Calculated properties

Calculations on Ti4GeSe10 [P-3m1] with rev-vdW-DF2 yield a formation energy of -0.95 eV per atom.
Calculations on MgSn2HgSe4 [Imma, orthorhombic] (Imma configuration, 46% heteroatomic pairs) with r²SCAN yield a formation energy of -0.56 eV per atom.
Calculations on GdCuAl4Ge2 [R-3m, rhombohedral] with SevenNet-l3i5 (machine-learned potential) yield a formation energy of -0.38 eV per atom.
Calculations on Sr2Zn3Al5 [P-4m2, tetragonal] with PET-MAD-S 1.6 (machine-learned potential) yield a formation energy of -0.29 eV per atom.